Compound, Case, Method, Remark, Result
"methylated a-SiO2 representing SiOCH, with surface densities of 2.8 nm⁻² for Si-CH3 and 1.4 nm⁻² for OH", "reaction O-H* + Al(iBu)3 → O-Al(iBu)2* + isobutane (Al(iBu)3 = triisobutylaluminium), at a gas pressure of 10 Pa, in a 1.45 nm² simulation cell", transition-state theory on optB88-vdW//r²SCAN+rVV10, not checked against measurements; one patch of a glass that a learned potential made; the slab may have a lower form, "Ea for desorption of the gaseous product (Arrhenius, 250 °C) 0.41 eV; lg(k_des/s⁻¹) for gaseous product desorption, T = 250 °C 11.5"
amorphous HfO2 with 6.7 OH per nm², "reaction O-H* + SiH4 → O-SiH3* + H2, 1.19 nm² cell, gas at 10 Pa", transition-state theory on ωB97M-V//r²SCAN+rVV10, not checked against measurements; one patch of a glass that a learned potential made, "Ea for desorption of the gaseous product (Arrhenius, 250 °C) 0.03 eV; lg(k_des/s⁻¹) for gaseous product desorption, T = 250 °C 12.4"
non-crystalline Si3N4 with areal densities of 4.3 F and 4.3 NH per square nanometre, "reaction F* + BuSH → SBu* + HF (BuSH = butanethiol), at a gas pressure of 10 Pa, in a 1.16 nm² simulation cell", transition-state theory on optB88-vdW//r²SCAN+rVV10, not checked against measurements; its edge-sharing tetrahedra may be unusually reactive; one patch of a glass that a learned potential made; the slab has a lower form, "Ea for desorption of the gaseous product (Arrhenius, 250 °C) 0.37 eV; lg(k_des/s⁻¹) for gaseous product desorption, T = 250 °C 11.4"
a-MoO3 with 4.1 OH/nm² (Mo native oxide model), "reaction O-H* + Mo(NtBu)2(NMe2)2 → O-Mo(NtBu)2(NMe2)* + HNMe2 (Mo(NtBu)2(NMe2)2 = bis(tert-butylimido)bis(dimethylamido)molybdenum), at a gas pressure of 10 Pa, in a 1.46 nm² simulation cell", transition-state theory on rev-vdW-DF2//r²SCAN+rVV10, not checked against measurements; an upper limit; one patch of a glass that a learned potential made, "Ea for desorption of the gaseous product (Arrhenius, 250 °C) 0.57 eV; lg(k_des/s⁻¹) for gaseous product desorption, T = 250 °C 11.8"
hydroxylated (0001) surface of hexagonal La2O3 with 10.0 OH groups per nm², "reaction O-H* + SiMe3(NMe2) → O-SiMe3* + HNMe2 (SiMe3(NMe2) = (dimethylamino)trimethylsilane), at a gas pressure of 10 Pa, in a 1.20 nm² simulation cell", transition-state theory on optB88-vdW//r²SCAN+rVV10, "not checked against measurements; the slab has a lower form; the surface has many forms, and lower ones may exist", "Ea for desorption of the gaseous product (Arrhenius, 250 °C) 0.62 eV; lg(k_des/s⁻¹) for gaseous product desorption, T = 250 °C 10.3"
amorphous Ta2O5 surface with an OH density of 4.7 nm⁻², "reaction O-H* + SiMe3(NMe2) → O-SiMe3* + HNMe2 (SiMe3(NMe2) = (dimethylamino)trimethylsilane), at a gas pressure of 10 Pa, in a 1.27 nm² simulation cell", transition-state theory on ωB97M-V//r²SCAN+rVV10, not checked against measurements; one patch of a glass that a learned potential made; the slab has a lower form; with estimated vibrations, "Ea for desorption of the gaseous product (Arrhenius, 250 °C) 0.35 eV; lg(k_des/s⁻¹) for gaseous product desorption, T = 250 °C 11.8"
amorphous Al2O3 surface with an OH density of 7.2 nm⁻², "reaction O-H* + Si(nPr)Cl3 → O-Si(nPr)Cl2* + HCl (Si(nPr)Cl3 = trichloro(propyl)silane), at a gas pressure of 10 Pa, in a 1.11 nm² simulation cell", transition-state theory on ωB97M-V//r²SCAN+rVV10, not checked against measurements; one patch of a glass that a learned potential made; other bonds change too; the slab has a lower form, "Ea for desorption of the gaseous product (Arrhenius, 250 °C) 0.34 eV; lg(k_des/s⁻¹) for gaseous product desorption, T = 250 °C 11.9"
amorphous TiO2 surface with an OH density of 4.1 nm⁻², "reaction C2H3O2* + H2 → AcOH + H* at a full inhibitor layer of acetic acid (bound by AcOH + OH* → C2H3O2* + H2O; 4.1 per nm²), at a gas pressure of 10 Pa, in a 1.46 nm² simulation cell", transition-state theory on optB88-vdW//r²SCAN+rVV10, r2SCAN+rVV10 missed its lab check on layers' densities and losses; one patch of a glass that a learned potential made, "Ea for desorption of the gaseous product (Arrhenius, 250 °C) 1.12 eV; lg(k_des/s⁻¹) for gaseous product desorption, T = 250 °C 7.4"
bare Mo(110), "reaction C4H7O* + H2O → butanal + OH* at a full inhibitor layer of butanal (bound by butanal → C4H7O* + ½ H2; 5.9 per nm²), 1.54 nm² cell, gas at 10 Pa", transition-state theory on r²SCAN+rVV10, this method missed its lab check on layers' densities and losses; the reference surface relaxed to a lower form, "Ea for desorption of the gaseous product (Arrhenius, 250 °C) 0.64 eV; log₁₀ of the Arrhenius prefactor for desorption of the gaseous reaction product, in s⁻¹, at 250 °C 18.7; lg(k_des/s⁻¹) for gaseous product desorption, T = 250 °C 12.6"
m-ZrO2(-111) hydroxylated with 4.5 bridging OH nm⁻², "reaction C2H3O2* + H2O → AcOH + OH* at a full inhibitor layer of acetic acid (bound by AcOH + OH* → C2H3O2* + H2O; 4.5 per nm²), at a gas pressure of 10 Pa, in a 1.33 nm² simulation cell", transition-state theory on HSE06-D3(BJ)//r²SCAN+rVV10, r2SCAN+rVV10 missed its lab check on layers' densities and losses, "Ea for desorption of the gaseous product (Arrhenius, 250 °C) 0.86 eV; lg(k_des/s⁻¹) for gaseous product desorption, T = 250 °C 10.3"
"Si(100)-(2×1), with one H on each dimer atom", "reaction Si-H* + HfCp2Me2 → Si-Hf(C5H5)2Me* + CH4 (HfCp2Me2 = bis(cyclopentadienyl)dimethylhafnium), 1.18 nm² cell, gas at 10 Pa", transition-state theory on r²SCAN+rVV10, not checked against measurements, "Ea for desorption of the gaseous product (Arrhenius, 250 °C) 0.07 eV; log₁₀ of the Arrhenius prefactor for desorption of the gaseous reaction product, in s⁻¹, at 250 °C 12.6; lg(k_des/s⁻¹) for gaseous product desorption, T = 250 °C 11.9"